First-principles data

Formula, Theory, d(N–H) at the transition state for the bond being cleaved [Å], "F–H distance in the transition state, forming bond [Å]", "Absolute value of the transition-state imaginary frequency, frozen slab [cm⁻¹]", Bader charge on the adsorbate in the transition state (net) [e], Zero-point energy contribution to the forward activation barrier [eV]
conversion of adsorbed Hf(NH₂)F₄ to adsorbed Hf(HF)(NH)F₃ on the Hf/N-terminated HfN(100) surface, rev-vdW-DF2, 2.96, 0.94, 185, -1.07, -0.09